Simulation summary

tetragonal Ti5Re3 (space group P4/mmm, tetragonal) was studied in PET-MAD-S 1.6 (machine-learned potential), where its lowest zone-centre optic mode frequency (negative when imaginary) equals 58.57 cm^-1.
Within rVV10, Ti2SSeTe2 (space group P3m1) (-1.2% biaxial strain in the (0001) plane) is found to have a lowest zone-centre optic mode frequency (negative when imaginary) of 22.53 cm^-1.
Within SevenNet-l3i5 (machine-learned potential), BaMoPO6 (space group P312) (remark: not the ground state) is found to have a lowest zone-centre optic mode frequency (negative when imaginary) of 94.63 cm^-1.
Within r²SCAN, KMgCuSe2 (space group P2/c) (at 2 GPa) is found to have a lowest zone-centre optic mode frequency (negative when imaginary) of -50.80 cm^-1, a mean high-frequency relative permittivity of 4.773 and a n_avg (long-wavelength limit, mean over directions) of 2.185.